We ran GGA-PBEsol on Pt₂Cu₃Ag₃ [R3̄m] (2 + 2 superlattice) and found that its formation energy per atom is 0.00 eV atom⁻¹.
When ZnHgAs2P2 [P2221] (2 + 2 superlattice) is calculated with PET-OMAD-S (machine-learned potential), the formation energy per atom is 0.00 eV atom⁻¹.
We ran MACE-MPA-0+D3(BJ) (machine-learned potential) on BaSr₂TeSeS [P1] (2 + 2 superlattice) and found that its formation energy per atom is -2.02 eV atom⁻¹.
When CrB₄ [Pnnm] is calculated with RPA@r²SCAN, the formation energy per atom is -0.26 eV atom⁻¹.
When CdZn₂Bi₂ [P3̄m1] is calculated with GGA-PBEsol, the formation energy per atom is 0.13 eV atom⁻¹.
When chalcopyrite CuBSe₂ is calculated with r²SCAN, the formation energy per atom is -0.19 eV atom⁻¹.
When AgSbSe [Pnma] is calculated with GGA-PBEsol, the formation energy per atom is -0.05 eV atom⁻¹.
We ran GGA-PBEsol on Hf₂Ta₂InGa [P2/m] (1 + 1 superlattice) and found that its formation energy per atom is -0.11 eV atom⁻¹.
When CdAlPd₂ [Fm3̄m] is calculated with MS-B86bl (remark: doubtful: it includes the strain energy of another functional's geometry), the formation energy per atom is -0.62 eV atom⁻¹.
We ran PET-OMat-S (machine-learned potential) on V₂FeRu [Pmma] (2 + 2 superlattice) and found that its formation energy per atom is -0.18 eV atom⁻¹.
When CsRb3Pt2Bi4 [Amm2] is calculated with r²SCAN, the formation energy per atom is -0.47 eV atom⁻¹.
We ran PET-OMAD-S (machine-learned potential) on AgIn3Sb2Se2 [P-4m2] and found that its formation energy per atom is -0.19 eV atom⁻¹.
We ran DFT-LDA on Ru₂NiAl [Fm3̄m] (remark: doubtful: it includes the strain energy of another functional's geometry) and found that its formation energy per atom is -0.15 eV atom⁻¹.
We ran mBEEF on CuHg₂BSe₄ [I4̄] and found that its formation energy per atom is -0.15 eV atom⁻¹.
We ran r²SCAN on CoNi₃Al₂ [Cm] (remark: doubtful: it includes the strain energy of another functional's geometry) and found that its formation energy per atom is -0.31 eV atom⁻¹.
We ran GGA-PBEsol on Zr₂Rh [I4/mmm] and found that its formation energy per atom is -0.58 eV atom⁻¹.